ordered BaIn0.5Ga1.5 in Fmmm by r2SCAN → mean Bader charge on barium atoms 1.25 e, mean Bader charge on indium atoms -0.61 e, mean Bader charge on gallium atoms -0.63 e
Sc4SiTe3 in I4/mmm by r2SCAN → mean Bader charge on scandium atoms 1.55 e, mean Bader charge on silicon atoms -1.98 e, mean Bader charge on tellurium atoms -1.41 e
Ba3SrPtBi2 in Immm by r2SCAN shifted to the HSE06 gap+SOC → refractive index at 589 nm for light polarized along a 3.34, index of refraction for b-polarized light (589 nm) 3.30, refractive index along the c axis at 589 nm 2.78
MoPt2Ge2Si in Pmc21 by r2SCAN → CIELAB lightness L* 74, a* 0.00, CIELAB yellow-blue coordinate b* 1, C* 1
Pu2NBr3 in C2/m by r2SCAN+rVV10 shifted to the HSE06 gap → theoretical absorption edge offset above Eg 0.26 eV, direct absorption onset at α = 10 μm⁻¹ 1.87 eV, linear absorption coefficient (direct transitions, 589 nm) 15 per μm, ideal solar conversion efficiency of a 0.5 micron thick PV cell without phonon-assisted absorption 22.5 %
α-PbCl2-type manganese(II) fluoride by r2SCAN+U → minimum Mn–F interatomic distance 2.16 Å
BaMg2Ga6 in Immm by r2SCAN → Ba 5p orbital occupancy per atom 5.9, barium 5p band centre (filled states only, Fermi level at zero) -13.82 eV, Ga 4s orbital occupancy per atom 1.2, gallium 4s band centre (filled states only, Fermi level at zero) -6.59 eV, Ga 4p orbital occupancy per atom 2.6, gallium 4p band centre (filled states only, Fermi level at zero) -2.93 eV
Hf4AuAlC2 in P-6m2 by r2SCAN → mean Bader charge on hafnium atoms 1.68 e, mean Bader charge on gold atoms -1.35 e, mean Bader charge on aluminum atoms -0.91 e, mean Bader charge on carbon atoms -2.24 e
TbBS3 in Pna21 by HSE06 (remark: 4f levels left out) → theoretical minimum vertical gap between the valence and conduction bands 3.37 eV
NiGaTeO6 in P-31c by r2SCAN+U → mean Bader charge on nickel atoms 1.46 e, mean Bader charge on gallium atoms 2.02 e, mean Bader charge on tellurium atoms 3.41 e, mean Bader charge on oxygen atoms -1.15 e
CaRh2Sb2 in C2/m by r2SCAN → theoretical band gap 0.00 eV
Tl2BaSnTe4 in I-42m by r2SCAN+rVV10 → me* in the ab plane 0.71 m_e, conduction-band effective mass along c 0.76 m_e
Ba6SnGe2 in Immm by r2SCAN → theoretical minimum vertical gap between the valence and conduction bands 0.28 eV, theoretical SOC-corrected band gap 0.26 eV
CrRh4CuIn2 in P4/mmm by r2SCAN → net spin moment 0.00 μ_B/atom
ordered Sr0.125Ca0.875 in Fm-3m by r2SCAN → principal component of the electric field gradient at the strontium site 0.00 ×10²¹ V/m²
YRh2Pd3 in Cmmm by r2SCAN → worst-axis ρ0λ 14.0 ×10⁻¹⁶ Ω m²
KNa3Zr2Se6 in C2/m by r2SCAN+rVV10 → mean Bader charge on potassium atoms 0.76 e, mean Bader charge on sodium atoms 0.86 e, mean Bader charge on zirconium atoms 2.09 e, mean Bader charge on selenium atoms -1.25 e
NbV2 in P63/mmc by r2SCAN → volume-specific absorption cross-section σ_abs/V of a small sphere in H₂O (400–700 nm) 9.6 μm²/μm³, volume-specific absorption cross-section σ_abs/V of a small sphere in H₂O (700–1350 nm) 2.9 μm²/μm³
Fe4Nb2O9 in Cc by r2SCAN+U → density of states effective mass for electrons 3.4 m_e, Nc at room temperature 1.6e+20 per cm³, energy of the next same-spin conduction band above the lowest conduction band 0.00 eV, energy separation to the opposite-spin conduction band minimum 0.05 eV, hole eff. mass 20 m_e, valence-band density-of-states effective mass 12 m_e
Cs2PuI2Cl2 in I4/mmm by r2SCAN+rVV10 → μ0M 0.24 T, spin polarisation at the Fermi level 100 %
TiIr3Ga2 in Cmmm by r2SCAN → density of states at the Fermi level with spin-orbit coupling 0.55 per eV per atom
Pt2Ag2Au5 in P-1 by r2SCAN → unscreened free-carrier plasma energy ħω_p 6.33 eV, lowest principal unscreened plasma frequency 5.91 eV, energy of the lowest-lying plasmon 22.17 eV, −ε′/ε″ (633 nm) 0.62, solar energy absorption of an opaque layer 31 %, visible light transmittance of a 10 nm film 30 %
NaYbIrH6 in F-43m by r2SCAN → Bader volume averaged over Na sites 8.4 Å^3, Bader volume averaged over Yb sites 16.0 Å^3, Bader volume averaged over Ir sites 18.9 Å^3, Bader volume averaged over H sites 7.9 Å^3
Pt2RhTe6 in P-31m by r2SCAN+rVV10 → volume-specific absorption cross-section σ_abs/V of a small sphere in H₂O (400–700 nm) 13 μm²/μm³, volume-specific absorption cross-section σ_abs/V of a small sphere in H₂O (700–1350 nm) 3.9 μm²/μm³